First-principles data

ZrRhCu2 [I4/mmm] by r2SCAN -> per-atom electron population of the occupied Zr(4d) states 3.1, centre of gravity of the occupied Zr 4d states with respect to the Fermi energy -3.31 eV, per-atom electron population of the occupied Rh(4d) states 8.4, centre of gravity of the occupied Rh 4d states with respect to the Fermi energy -3.07 eV, per-atom electron population of the occupied Cu(3d) states 9.7, centre of gravity of the occupied Cu 3d states with respect to the Fermi energy -3.36 eV
Y2Hf2O5S2 [I4/mmm, #139] by r2SCAN -> principal EFG component Vzz at the Y site 0.52 ×10²¹ V/m², EFG asymmetry parameter η at the Y site 0.00, principal EFG component Vzz at the Hf site 12.7 ×10²¹ V/m², EFG asymmetry parameter η at the Hf site 0.00, modulus of the hafnium nuclear quadrupole coupling e²Qq/h 1032 MHz, highest nuclear quadrupole resonance frequency of hafnium 221 MHz
C40H28O2P2 [P-1, #2] by HSE06 -> calculated E_gap 2.99 eV
CrFe11Si4 [R-3m, #166] by r2SCAN -> shear modulus G 73.9 GPa, E-modulus 196 GPa, Poisson ratio 0.33, mass density 7.28 g cm⁻³, bulk modulus (K) 187 GPa, universal anisotropic index 3.8
LaSe2F [P-1, #2] by r2SCAN -> conduction-band effective mass 0.52 m_e
Sc2TaRu3 [Cmmm, #65] by r2SCAN -> C44 78.9 GPa, C55 77.8 GPa, C66 131 GPa
MgCu2Ga3 [Immm, #71] by r2SCAN -> L* (CIELAB colour) 89, a* 1, CIELAB b* (+ yellow, − blue) 2, chroma in the CIE L*a*b* colour space 2
CsK2Fe3(P2O7)2Cl [P-1, #2] by r2SCAN+U -> per-atom electron population of the occupied Cs(5p) states 6.0, normalized first moment of the occupied Cs 5p projected density of states about the VBM -8.00 eV, per-atom electron population of the occupied K(3p) states 6.0, normalized first moment of the occupied K 3p projected density of states about the VBM -12.51 eV, per-atom electron population of the occupied Fe(3d) states 6.2, normalized first moment of the occupied Fe 3d projected density of states about the VBM -3.40 eV
Ba2ZnCl6 [P21/c] by r2SCAN+rVV10 shifted to the HSE06 gap -> energy at which direct absorption first reaches 1 per micrometre 6.29 eV, calculated blueshift of the absorption onset from the bandgap 0.22 eV, energy at which direct absorption first reaches 10 per micrometre 6.66 eV, direct optical absorption coefficient α at λ = 589 nm 0.00 per μm, ideal PCE at 0.5 μm absorber thickness (direct transitions only) 0.0 %
Ag2FeI4 [I-42m, #121] by r2SCAN+U+rVV10 -> energy offset ΔE to the next same-spin valence band 0.00 eV
Nb12MoIn3 [Pmmm, #47] by r2SCAN -> absorption cross section per particle volume (C_abs/V) for a small sphere immersed in water, 400 to 700 nm 12 μm²/μm³, absorption cross section per particle volume (C_abs/V) for a small sphere immersed in water, 700 to 1350 nm 3.5 μm²/μm³
RbLiNp2Se4 [Cmcm, #63] by HSE06 -> calculated E_gap 0.94 eV